Crystal, Space group, Case, Method, Result, expt.
CuAgTe₄O₁₀, "P-1, No. 2", -, r2SCAN+D3(BJ), hole mass (harmonic mean over directions) 1.522 m_e; shear modulus (Hill average) 25.31 GPa; Young's modulus (Hill average) 63.91 GPa; largest spin moment on one atom 0.642 μB; Poisson's ratio (Hill average) 0.262, -
SnGe₂C, "R3m, No. 160", biaxially strained by +2% in the (0001) plane, v2-sregTM, density of states within about 0.2 eV of the Fermi level 0.057 states/eV per atom, -
tetragonal copper cadmium germanium selenide, -, biaxially strained by -1.2% in the (001) plane, PET-OMAD-S (machine-learned potential), "energy relative to the unstrained cell 1.364 meV/atom; mean in-plane stress, positive in tension -0.813 GPa", -
alpha-PbO2-type GeO2, Pbcn, -, DD-r2SCANH, calculated smallest direct gap 5.264 eV, "GeO2 (rutile, P42/mnm): band gap = 4.6 eV"